Simulation summary

CH3CH2C(O)CCHC* → CH3CHC(O)CCHC* + H* on Mo(110) / harmonic transition-state theory on RPBE//rev-vdW-DF2 / log10 of the forward rate constant in s⁻¹ (200 °C) 5.2 / log10 of the forward rate constant in s⁻¹ (300 °C) 6.5 / log10 of the forward rate constant in s⁻¹ (400 °C) 7.4 / log10 of the backward rate constant in s⁻¹ (300 °C, per site at unit coverages) 5.8
dissociation of adsorbed NHNH into 2 adsorbed NH on Ru(0001) / harmonic transition-state theory on r²SCAN+rVV10//rev-vdW-DF2 (remark: the same calculation in rev-vdW-DF2 missed its lab check on barriers) / log10 of the forward rate constant in s⁻¹ (200 °C) 5.9 / log10 of the forward rate constant in s⁻¹ (300 °C) 7.2 / log10 of the forward rate constant in s⁻¹ (400 °C) 8.1 / log10 of the backward rate constant in s⁻¹ (300 °C, per site at unit coverages) -14.3 / log10 of the reaction probability per collision from the gas (300 °C) 0.0